Calculated properties

Task: estimate the r2SCAN+rVV10 result for monoclinic (P21/c) ZrO2 (clamped to the polar phase's (011) plane at +1% biaxial strain, in its own lowest orientation).
Answer: mean in-plane stress (positive if tensile) -0.1 GPa

Q: What does r2SCAN+rVV10 give for erbium-doped tetragonal HfO$_{2}$ (space group P42/nmc) with Er on 6.25% of its cation sites and compensating vacancies on 1.56% of its O sites (epitaxially strained to the (111) plane of the polar phase at -2% biaxial strain, in its own lowest-energy orientation, single Hf$_{30}$Er$_{2}$O$_{63}$ SQS) (remark: the tetragonal cell is distorted, and is tetragonal only on average)?
A: The mean in-plane stress (positive if tensile) is -1.1 GPa.